conversion of surface-bound cyclo[CH(O)CHCHCHCHCH] to cyclo[CCHCH(O)CHCHCH] by O adatoms, with OH* as co-product, on Ru(0001) by optB88-vdW//rev-vdW-DF2 (remark: the same calculation in rev-vdW-DF2 missed its lab check) => ΔE‡ from the separately adsorbed reactants 1.85 eV